First-principles data

r²SCAN run on La₄CoZn₃ [P4/mmm] finished: field gradient Vzz (Co) = -0.64 ×10²¹ V/m², field gradient's asymmetry (Co) = 0.00, quadrupole coupling size (Co) = 6.54 MHz, highest NQR line (Co) = 1.40 MHz
r2SCAN+U run on BiFeIrO₆ [P3̄1c] finished: field gradient Vzz (O) = -11.1 ×10²¹ V/m², field gradient's asymmetry (O) = 0.03, quadrupole coupling size (O) = 6.88 MHz, highest NQR line (O) = 2.06 MHz
r²SCAN run on perovskite NaMgF₃ [Pnma] finished: field gradient Vzz (Na) = -0.61 ×10²¹ V/m², field gradient's asymmetry (Na) = 0.15, quadrupole coupling size (Na) = 1.52 MHz, highest NQR line (Na) = 0.764 MHz, field gradient Vzz (Mg) = 0.123 ×10²¹ V/m², field gradient's asymmetry (Mg) = 0.91
r²SCAN run on ZrNbNiSi₂ [C2/m] finished: field gradient Vzz (Zr) = -0.84 ×10²¹ V/m², field gradient's asymmetry (Zr) = 0.35, quadrupole coupling size (Zr) = 3.57 MHz, highest NQR line (Zr) = 1.05 MHz, field gradient Vzz (Nb) = 3.98 ×10²¹ V/m², field gradient's asymmetry (Nb) = 0.99
r2SCAN+rVV10 run on K₂AmCl₆ [P2₁/c] finished: field gradient Vzz (K) = 0.49 ×10²¹ V/m², field gradient's asymmetry (K) = 0.67, quadrupole coupling size (K) = 0.712 MHz, highest NQR line (K) = 0.382 MHz
r²SCAN run on Ac₂Au₃Al₄Sn [P4̄m2] finished: field gradient Vzz (Ac) = 13.6 ×10²¹ V/m², field gradient's asymmetry (Ac) = 0.85, field gradient Vzz (Sn) = -20.8 ×10²¹ V/m², field gradient's asymmetry (Sn) = 0.00
r2SCAN+U+rVV10 run on Tl₃Mn₂Cl₇ [I4/mmm] finished: field gradient Vzz (Mn) = -0.79 ×10²¹ V/m², field gradient's asymmetry (Mn) = 0.00, quadrupole coupling size (Mn) = 6.27 MHz, highest NQR line (Mn) = 1.88 MHz
r2SCAN+rVV10 run on Tl₂CeGeSe₄ [P2/m] finished: field gradient Vzz (Ge) = 1.82 ×10²¹ V/m², field gradient's asymmetry (Ge) = 0.20, quadrupole coupling size (Ge) = 8.64 MHz, highest NQR line (Ge) = 1.43 MHz
r²SCAN run on ZrIr4Zn2Ge [P4/mmm] finished: field gradient Vzz (Zr) = -1.76 ×10²¹ V/m², field gradient's asymmetry (Zr) = 0.00, quadrupole coupling size (Zr) = 7.50 MHz, highest NQR line (Zr) = 2.25 MHz, field gradient Vzz (Ge) = -0.58 ×10²¹ V/m², field gradient's asymmetry (Ge) = 0.00
r²SCAN run on NaTlTiF₆ [P312] finished: field gradient Vzz (Na) = 0.66 ×10²¹ V/m², field gradient's asymmetry (Na) = 0.00, quadrupole coupling size (Na) = 1.66 MHz, highest NQR line (Na) = 0.832 MHz, field gradient Vzz (Tl) = -2.87 ×10²¹ V/m², field gradient's asymmetry (Tl) = 0.00
r²SCAN run on Ti₂PtAl [Immm] finished: field gradient Vzz (Ti) = -1.08 ×10²¹ V/m², field gradient's asymmetry (Ti) = 0.27, quadrupole coupling size (Ti) = 6.44 MHz, highest NQR line (Ti) = 1.37 MHz, field gradient Vzz (Al) = -2.28 ×10²¹ V/m², field gradient's asymmetry (Al) = 0.50
r²SCAN run on TaFeCo [Imma] finished: field gradient Vzz (Ta) = -2.80 ×10²¹ V/m², field gradient's asymmetry (Ta) = 0.53, quadrupole coupling size (Ta) = 214 MHz, highest NQR line (Ta) = 44.6 MHz, field gradient Vzz (Fe) = -3.48 ×10²¹ V/m², field gradient's asymmetry (Fe) = 0.58